Computed values

Compound  Symmetry  Case  Theory  Result
LiFeAs  P4/nmm, No. 129  (100) facet, 7.6 Å film  SevenNet-l3i5 (machine-learned potential)  surface energy σ 0.84 J/m2
HfTa2TiO8  Cmm2, No. 35  -  optB88-vdW+U  magnetic moment 0.15 μ_B/atom
SiGe  P1, No. 1  Ge_Si^0 (site 1 of 5), 30-atom cell  PBEsol  mean radial shift ⟨Δr⟩ of the defect's first neighbours (negative if inward) 0.040 Å; maximum host-atom displacement 0.041 Å
Cd3SSe2  P-3m1  In substituting for Cd (next to 6 Se), 1 in 12  revPBE+D3(BJ)  ΔE_sub -0.29 eV